Mn₄CdO₅ (space group No. 87) by r2SCAN+U -> largest atomic moment 4.22 μB, magnetisation 0.00 T, lead of parallel spins over the best other order -46 meV per magnetic atom
monocalcium ferrite (CaFe₂O₄) (space group No. 160) by r2SCAN+U -> net magnetic moment 0.71 μB/atom
SrBr (space group Ibam) by r2SCAN -> net magnetic moment 0.00 μB/atom
Sn (space group P6/mmm) by r2SCAN+rVV10 -> net magnetic moment 0.00 μB/atom